WMoSe4 (P-6m2), +2% biaxial strain in the (0001) plane, other dimensions held | DFT (LDA) (remark: doubtful) | conduction-band effective mass 0.55 m0
CuLaSTe (#14), -0.75% biaxial strain parallel to (010) | DFT-PBEsol | conduction-band effective mass 0.25 m0
NaRbS (#129) | PBEsol+D3(BJ) | conduction-band effective mass 0.27 m0
TiHfSr2O6 (#83) | DFT-PBE | conduction-band effective mass 0.67 m0
SnGeSeTe (#160), shear strain of +1.12% between the [0001] and [1-100] directions | DFT-PBEsol | conduction-band effective mass 0.28 m0
In2Sc3N5 (#166) | DFT-PBE | conduction-band effective mass 0.61 m0
rocksalt rubidium bromide, uniaxial [001] strain of -3%, laterally clamped | PBE+D3(BJ) | conduction-band effective mass 0.37 m0
γ-cuprous iodide (#216), -2.25% biaxial (111) strain at constant perpendicular cell length | GFN1-xTB (tight binding) | conduction-band effective mass 0.15 m0; vs observed: unstrained CuI (F-43m): electron mass 0.3 m_e (from emission band temperature shift, exciton-electron collision emission)
Pb3S2Se (#10) | DFT-r2SCAN (remark: doubtful) | conduction-band effective mass 0.17 m0
KH2PO3S (#8), +1% biaxial (010) strain at constant perpendicular cell length | GLLB-SC | conduction-band effective mass 0.52 m0
Ga3SeS2 (#12), +1.6% biaxial strain parallel to (010) | DFT (LDA) | conduction-band effective mass 0.15 m0
R-Nb2O5 (C2/m) | DFT-PBE | conduction-band effective mass 0.59 m0; vs observed: Nb2O5 (α): electron mass 4 m_e (oxygen-deficient, n-type, Seebeck effect)